Computed values

Within DFT (PBEsol), HfMoFe2Sb2 (No. 160) (+1.5% biaxial strain in (0001), no Poisson relaxation) is found to have an E(ε) − E(0) of 8.790 meV atom⁻¹ and an average in-plane normal stress (+ tensile, − compressive) of 5.457 GPa.
Within rigid-ion Morse (force field), Ba2TiSnO6 (No. 123) (under biaxial strain of -2.25% in the (110) plane) is found to have an E(ε) − E(0) of 14.63 meV atom⁻¹ and an average in-plane normal stress (+ tensile, − compressive) of -8.015 GPa.
ordered Ge0.1Si0.9 (No. 119) ([100] axis strained uniaxially by -0.8%) was studied in Tersoff (force field), where its E(ε) − E(0) equals 0.564 meV atom⁻¹ and its uniaxial tensile stress (negative in compression) equals -1.112 GPa.
Within SevenNet-0 (machine-learned potential), Cd3ZnSe2Te2 (No. 156) ([0001] axis strained uniaxially by -1.5%) is found to have an E(ε) − E(0) of 0.978 meV atom⁻¹ and a uniaxial tensile stress (negative in compression) of -0.651 GPa.
Within MACE-MPA-0 (machine-learned potential), Zn2GaAl3O8 (No. 8) ([010] axis strained uniaxially by +3%) is found to have an E(ε) − E(0) of 4.223 meV atom⁻¹ and a uniaxial tensile stress (negative in compression) of 4.310 GPa.
Sn3Se2Te (No. 139) (+2% biaxial strain in (100), no Poisson relaxation) was studied in DFT (PBEsol), where its E(ε) − E(0) equals 7.924 meV atom⁻¹ and its average in-plane normal stress (+ tensile, − compressive) equals 2.149 GPa.
Pb5SnSe6 (No. 10) (under biaxial strain of -0.8% in the (010) plane) was studied in PET-OMat-S (machine-learned potential), where its E(ε) − E(0) equals 0.889 meV atom⁻¹ and its average in-plane normal stress (+ tensile, − compressive) equals -0.625 GPa.
Cd6ZnSTe6 (No. 8) (+1% biaxial strain in (100), no Poisson relaxation) was studied in Stillinger-Weber (force field), where its E(ε) − E(0) equals 2.151 meV atom⁻¹ and its average in-plane normal stress (+ tensile, − compressive) equals 1.064 GPa.
Within MACE-MPA-0 (machine-learned potential), Zn2SSe (P3m1) (+2% biaxial strain in the (0001) plane) is found to have an E(ε) − E(0) of 6.824 meV atom⁻¹ and an average in-plane normal stress (+ tensile, − compressive) of 2.409 GPa.
Sb3O7F (No. 65) (under biaxial strain of +1% in the (010) plane) was studied in PET-OMat-S (machine-learned potential), where its E(ε) − E(0) equals 3.300 meV atom⁻¹ and its average in-plane normal stress (+ tensile, − compressive) equals 4.186 GPa.
A sheet of InSbTe3 (-2% uniaxial strain along a shortest lattice vector) was studied in DFT (PBE) (remark: doubtful: the cells may differ in a second way, such as a distortion that only some of them made, so their differences needn't come from the stated change), where its E(ε) − E(0) equals -1.448 meV atom⁻¹ and its uniaxial stress as force per unit width (positive for tension) equals -0.365 N/m.
Within DFT (PBE), In3AlN4 (R3m) (+1.6% biaxial strain in the (0001) plane) is found to have an E(ε) − E(0) of 6.044 meV atom⁻¹ and an average in-plane normal stress (+ tensile, − compressive) of 4.162 GPa.
Within PET-OMat-S (machine-learned potential), InGa2Al3N6 (No. 156) ([0001] axis strained uniaxially by -3%) is found to have an E(ε) − E(0) of 10.06 meV atom⁻¹ and a uniaxial tensile stress (negative in compression) of -8.791 GPa.
Within DFT (PBEsol), cadmium thiogallate (No. 227) ([001] axis strained uniaxially by -2.4%) is found to have an E(ε) − E(0) of 1.317 meV atom⁻¹ and a uniaxial tensile stress (negative in compression) of -0.823 GPa.
Within PET-OMat-S (machine-learned potential), Ag5AuIn2 (C222) (+0.8% uniaxial strain along [010]) is found to have an E(ε) − E(0) of 0.187 meV atom⁻¹ and a uniaxial tensile stress (negative in compression) of 0.377 GPa.
Pd6SiGe2 (No. 143) (under biaxial strain of +0.8% in the (0001) plane) was studied in MACE-MPA-0 (machine-learned potential), where its E(ε) − E(0) equals 0.562 meV atom⁻¹ and its average in-plane normal stress (+ tensile, − compressive) equals 0.719 GPa.
Ba2SrTi3O9 (Amm2) (-2.25% uniaxial strain along [100]) was studied in DFT (PBE), where its E(ε) − E(0) equals 3.874 meV atom⁻¹ and its uniaxial tensile stress (negative in compression) equals -4.122 GPa.
YTiGe (No. 129) (under biaxial strain of -1.2% in the (001) plane) was studied in MACE-MPA-0 (machine-learned potential), where its E(ε) − E(0) equals 3.348 meV atom⁻¹ and its average in-plane normal stress (+ tensile, − compressive) equals -2.159 GPa.
magnesia (under biaxial strain of +1.5% in the (111) plane) was studied in LAK, where its E(ε) − E(0) equals 4.693 meV atom⁻¹ and its average in-plane normal stress (+ tensile, − compressive) equals 6.086 GPa.
copper(I) tetrachloroaluminate (No. 112) ([001] axis strained uniaxially by +0.5%) was studied in DFT (PBEsol), where its E(ε) − E(0) equals 0.031 meV atom⁻¹ and its uniaxial tensile stress (negative in compression) equals 0.072 GPa.
Within GFN1-xTB (tight binding), In2GaP2As (No. 156) (under biaxial strain of +3% in the (10-10) plane) is found to have an E(ε) − E(0) of 15.06 meV atom⁻¹ and an average in-plane normal stress (+ tensile, − compressive) of 3.161 GPa.
B2NP (Cm) (-1.2% uniaxial strain along [001]) was studied in SevenNet-0+D3(BJ) (machine-learned potential), where its E(ε) − E(0) equals 1.085 meV atom⁻¹ and its uniaxial tensile stress (negative in compression) equals -3.086 GPa.
Within PET-OMat-S+D3(BJ) (machine-learned potential), HfSnS4 (No. 164) (under biaxial strain of +2.4% in the (0001) plane) is found to have an E(ε) − E(0) of 12.63 meV atom⁻¹ and an average in-plane normal stress (+ tensile, − compressive) of 3.597 GPa.
Se3Cl2 (P21/c) (+2.4% uniaxial strain along [100]) was studied in PET-MAD-S 1.6+D3(BJ) (machine-learned potential), where its E(ε) − E(0) equals 0.949 meV atom⁻¹ and its uniaxial tensile stress (negative in compression) equals 0.458 GPa.